Simulation summary

BHCl<sub>2</sub>(a) → BHCl(a) + Cl(a) on the Mo(110) facet | harmonic transition-state theory on RPBE//rev-vdW-DF2 | lg(k<sub>fwd</sub>/s⁻¹) at 200 °C 12.1 | lg(k<sub>fwd</sub>/s⁻¹) at 300 °C 12.3 | lg(k<sub>fwd</sub>/s⁻¹) at 400 °C 12.4 | log10 k<sub>b</sub> (s⁻¹ per site, unit coverages) at 300 °C 3.5 | base-10 logarithm of the reactive sticking coefficient at 300 °C 0.0
IrF<sub>6</sub>(a) → IrF<sub>5</sub>(a) + F(a) on the Ir(211) facet | harmonic transition-state theory on optB88-vdW//rev-vdW-DF2 (remark: the same calculation in rev-vdW-DF2 missed its lab check on barriers) | lg(k<sub>fwd</sub>/s⁻¹) at 200 °C 12.5 | lg(k<sub>fwd</sub>/s⁻¹) at 300 °C 12.5 | lg(k<sub>fwd</sub>/s⁻¹) at 400 °C 12.4 | log10 k<sub>b</sub> (s⁻¹ per site, unit coverages) at 300 °C -1.1 | base-10 logarithm of the reactive sticking coefficient at 300 °C 0.0